First-principles data

## low-density non-crystalline InGaZnO₄ (mass density 4.75 g/cm³), O atom (bonded to 2 Ga and 1 Zn at 1.82 to 2.01 Å) (the lower in coupling of 2 such), quenched structure 2, no defects
r2SCAN results
remark: such values missed their lab check; a learned potential made the glass
NQCC C_Q for ¹⁷O: 4.24 MHz
quadrupole asymmetry parameter η: 0.63